Simulation summary

Calculations on an O vacancy near the interface of amorphous Al2O3 on β-Ga2O3(-201) (3.3 Å into the β-Ga2O3 from interface 1, total charge +2, reaction: H in the O vacancy + H on a nearby anion → the vacancy + H2) with HSE06 hybrid DFT (remark: one path at one site in one model; not checked against measurements) yield a forward barrier of 1.68 eV, a reverse barrier of 0.98 eV and a reaction energy (final less initial state) of 0.71 eV.

With RPBE-D3//r²SCAN+rVV10, we obtain for SiMe2(NMe2)2 adsorbed on hydroxylated β-Ga2O3(010), with 5.8 terminal OH and 5.8 bridging OH per nm² (coverage 0.73 per nm², intact) (remark: not checked against measurements) an adsorption energy (negative if bound) of -0.96 eV.

Calculations on polar orthorhombic (Pca21) Hf0.5Zr0.5O2 with Ce on 12.5% of the cation sites ((001) film at -2% biaxial strain, one quasi-random Hf14Zr14Ce4O64 cell, uniform polarization reversal with the polar and spacer layers swapping roles) with r2SCAN meta-GGA (remark: the same calculation in r2SCAN+rVV10 missed its lab check; real films switch at far lower fields) yield an intrinsic coercive field from the path's steepest slope (forward) of 10.5 MV/cm and an intrinsic coercive field from the path's steepest slope (backward) of 9.0 MV/cm.

With r2SCAN meta-GGA, we obtain for an In atom (bonded to 5 O; to 6 O without the defect; 2.65 Å from the defect) at an O vacancy with two H 4.3 Å away (charge 0; as two H on metals; the missing O was bonded to 4 In; the metals nearest to the vacant site are In at 2.2 Å, In at 2.7 Å, In at 2.7 Å, In at 2.9 Å and Zn at 3.0 Å) in amorphous indium zinc oxide with an atomic In:Zn ratio of 1:2 (remark: not checked against measurements; a learned potential made the glass; includes a lasting rearrangement of the glass; with the core hole its sign may differ) an initial-state In 1s binding-energy shift (relative to its element's mean in the defect-free film) of -0.23 eV and an initial-state In 1s binding-energy shift (relative to the same atom without the defect) of 0.07 eV.